First-principles data

| formula | symmetry | system | theory | result |
|---|---|---|---|---|
| Li3I2Br(100) | Cmc2_1 | - | r²SCAN+rVV10 | surface energy 0.22 J/m2 |
| NiPt | I41/amd | (112) surface | RPBE | adsorption energy of H by RPBE -0.32 eV; adsorption energy of O by RPBE 0.89 eV; adsorption energy of H less that of O by RPBE -1.22 eV |
| ordered Mg2.5Hg0.5PdPt2(001) | P4/mmm | - | BEEF-vdW, on RPBE's structures | adsorption energy of H by BEEF-vdW -0.02 eV |
| NaAlO2 (sodium aluminum dioxide) | Pnma | - | hybrid DFT (HSE06) | calculated least direct gap 5.40 eV |
| LiTlBa2Mg4Cr2O8(PO4)4 | R3 | - | hybrid DFT (HSE06) | calculated band gap 4.08 eV |
| Na2CN2 (sodium carbodiimide) | C2/m | - | DFT (r2SCAN) | magnetic moment 0.00 μB/atom |
| Rb2SrB3CN2 | C2 | - | r²SCAN+rVV10 | shear modulus 24 GPa; Young's modulus 61 GPa |
| InAsO4 (indium orthoarsenate) | Pnma | - | r²SCAN+rVV10 | density-of-states mass of the electrons 0.33 mₑ; density-of-states mass of the holes 7.67 mₑ; electrons' least distance to the next band, among the states near their edge 2.24 eV; electron mass in the lightest direction 0.31 mₑ; electron mass in the heaviest direction 0.36 mₑ; distance from the electrons' edge to the other spin's 0.00 eV |
| In2Se5 (indium selenide) | C2/m | (20-1)-oriented surface | r²SCAN+rVV10 | surface energy 0.16 J/m2 |
| KSiON | P212121 | (101) surface | DFT (r2SCAN) | surface energy 0.97 J/m2 |
| NiV2O6 (nickel(II) metavanadate) | C2/m | - | r²SCAN+U | density 3.66 g/cm³; energy above competing phases 14 meV/atom |
| W4Sb(N2)(N3)23 | P1 | - | HSE06+D3 | volume 15.7 Å³/atom |